crystal, symmetry, theory, result
Mg5Ag6Au, No. 71, DFT (r2SCAN), volume 18 Å³/atom
Tl2BiPuS4, No. 10, r²SCAN+rVV10, magnetic moment 0.0 μB/atom